Calculated properties

| crystal | system | method | length of the new Si-Si bond in the product [Å] |
|---|---|---|---|
| hydrogen-terminated silicon (110) surface with one H atom on each topmost Si | reaction Si-H* + SiH4 → Si-SiH3* + H2, supercell area of 1.25 nm² | r2SCAN+rVV10 | 2.35 |